First-principles data

At the r²SCAN level, a (131)-oriented Zr6C3O2 surface [C2/m, No. 12] shows a surface energy per unit area of 1.7 J/m2.